Simulation summary

1. LiSrZnF6 (P312, #149), (0001) in-plane biaxial strain of +0.75%: r²SCAN density of states within about 0.2 eV of the Fermi level 1.044 states/eV per atom, energy relative to the unstrained cell 0.418 meV/atom, mean in-plane stress, positive in tension 0.619 GPa